## a-HfO₂ with a surface OH coverage of 6.7 per nm², reaction HfCl4 → HfCl3* + Cl* at a full inhibitor layer of HCOOH (bound by HCOOH + OH* → CHO2* + H2O; 6.7 per nm²), less one molecule per cell,, 1.19 nm² slab cell, gas phase at 10 Pa
transition-state theory on ωB97M-V//r²SCAN+rVV10 results
remark: not checked against measurements; from a constrained structure, not a true saddle; one patch of a glass that a learned potential made; other bonds change too; the product can fall back, so it assumes a further step that takes 1 s; with estimated vibrations
log10 of the net turnover frequency in s⁻¹ at 150 °C, neglecting competing reactions: 4.0
log10 of the net turnover frequency in s⁻¹ at 250 °C, neglecting competing reactions: 4.0
log10 of the net turnover frequency in s⁻¹ at 350 °C, neglecting competing reactions: 2.0